Calculated properties

Formula & Case & Functional & Remark & Shift in adsorption energy vs. the clean surface (positive if weaker) [eV] \\
\hline
OH on EtCp-precovered Ir(211) (1.6 EtCp/nm²) & 1.82 nm² cell & RPBE//rev-vdW-DF2 & the same calculation in rev-vdW-DF2 missed its lab check on clean surfaces; the clean surface's cell may differ in width & 0.10 \\